Computed values

F on S's site in free-standing monolayer 1T-PtS2 was studied in dielectric-dependent range-separated hybrid r2SCAN, where its stable charge state at midgap Fermi level equals 0.00 e, its stable charge state, max. equals 1 e and its minimum stable charge state equals -1 e.